DFT results

According to PET-OMat-S (machine-learned potential), the (101) surface of Nb4GaSb2 (space group I4/mcm) (4.5 Å film) has a surface energy of 1.4 J/m2. At the hybrid DFT (HSE06) level, a neutral Au-on-Pt antisite in CaPt4Au8 (space group C2/m) (26-atom cell, from the pure elements) (remark: doubtful: it includes the strain energy of another functional's geometry) shows a formation energy of 0.1 eV.